First-principles data

We ran optB88-vdW on Ti5W in No. 65 and found that its density of states within about 0.2 eV of the Fermi level is 1.554 states/eV per atom.

When NiGe2 in Fm-3m (on the lattice of NiSi2) is calculated with OFR2, the density of states within about 0.2 eV of the Fermi level is 0.301 states/eV per atom, the mean Fermi velocity is 8.016 10⁵ m/s and the largest spin moment on one atom is 0.000 μB.